Computed values

| formula | space group | case | theory | remark | result |
|---|---|---|---|---|---|
| GaIn₂As₃ | No. 44 | - | SevenNet-l3i5 (machine-learned potential) | - | average volume per atom 27.6 A^3/atom |
| wurtzite boron nitride | - | (101̄0) plane strained biaxially by +2%, remaining dimensions unchanged | DFT-PBEsol | - | strain energy Es 14.47 meV per atom; mean in-plane stress σ∥ (positive = tensile) 19.40 GPa |
| Zn₃Mg₃SSe₅ | No. 8 | under biaxial strain of +1.5% in the (001) plane | DFT-PBE | - | electron effective mass 0.14 m_e |
| NbLi₇O₆ | No. 146 | - | DFT-PBEsol | - | a-axis length 5.527 Å; lattice parameter c 14.53 Å; ρ_calc 3.078 g/cm^3; ⟨dNN⟩ 1.921 Å |
| Cs₃Bi (cesium bismuthide) | No. 225 | at 2 GPa | r²SCAN+D3(BJ)-ATM | - | lowest q = 0 optical phonon frequency ν_opt (minus sign if imaginary) 51.92 cm-1; ε∞ (isotropic average) 7.404; long-wavelength index of refraction (isotropic average) 2.721; optical birefringence (extraordinary minus ordinary) 0.000 |
| Hf3ZrO8 | Pmm2 | - | DFT-PBE | - | average volume per atom 11.2 A^3/atom |
| VWO₄ | No. 14 | under biaxial strain of +0.8% in the (010) plane | DFT-PBE | - | distance from tungsten to the furthest atom in its first coordination sphere 1.990 Å; out-of-plane strain ε⊥ for the (010) orientation -0.946 % |
| pyrophanite (MnTiO3) | R-3 | - | DFT-PBEsol | not the ground state; doubtful | harmonic mean of the directional hole effective masses 2.071 m_e |